First-principles data

r2SCAN run on Sc6GaS5 (C2/m) finished: unscreened Drude plasma energy = 4.29 eV, lowest unscreened intraband plasma energy over electric-field directions = 4.20 eV, ħω of the lowest plasmon = 18.78 eV, absorptance averaged over the solar spectrum in the opaque limit = 50 %, luminous transmittance T_lum for a 10 nm thin film = 39 %, hyperbolic bandwidth = 0.00 eV
r2SCAN run on La2RhIrGe2 (Pmc21) finished: unscreened Drude plasma energy = 3.00 eV, lowest unscreened intraband plasma energy over electric-field directions = 2.75 eV, ħω of the lowest plasmon = 14.46 eV, absorptance averaged over the solar spectrum in the opaque limit = 45 %, luminous transmittance T_lum for a 10 nm thin film = 29 %, hyperbolic bandwidth = 0.00 eV
r2SCAN run on AlGa2Sc3 (#65) finished: unscreened Drude plasma energy = 3.56 eV, lowest unscreened intraband plasma energy over electric-field directions = 3.42 eV, ħω of the lowest plasmon = 14.44 eV, plasmonic FOM (−Re ε/Im ε) at 633 nm = 0.07, absorptance averaged over the solar spectrum in the opaque limit = 42 %, luminous transmittance T_lum for a 10 nm thin film = 18 %
r2SCAN run on V5GaC2 (Immm) finished: unscreened Drude plasma energy = 3.23 eV, lowest unscreened intraband plasma energy over electric-field directions = 2.48 eV, ħω of the lowest plasmon = 22.05 eV, absorptance averaged over the solar spectrum in the opaque limit = 42 %, luminous transmittance T_lum for a 10 nm thin film = 21 %, hyperbolic bandwidth = 0.00 eV